{"compound": "NiSi2", "space_group": "Fm-3m", "system": "fluorite-type structure, in shear on (111) along [11-2], other stresses relaxed", "method": "DFT (r2SCAN)", "length of the most stretched Si–Si bond at 28% shear strain [angstrom]": 3.256}